First-principles data

Calculations on a F–H defect pair (F_{i}–H_{i}) in m-hafnium oxide (μ_tot(q = 0) = 0 μB, μ_tot(q = -1) = 1 μB) with HSE06 + one-dimensional multiphonon theory (remark: one charge is never the lowest (negative U); from an extrapolated curve; such values missed their lab check badly, and real capture can be far faster) yield a direct multiphonon electron capture cross-section at 300 K, charge state 0 of 2.6e-16 cm², a direct multiphonon electron capture cross-section at 150 K, charge state 0 of 2.3e-17 cm², a direct multiphonon electron capture cross-section at 450 K, charge state 0 of 8.3e-16 cm², an electron trapping coefficient at 300 K via direct multiphonon emission, trap charge state 0 prior to capture of 2.4e-09 cm³/s and an E_σ for electron capture near 300 K, initial charge state q = 0 of 0.08 eV.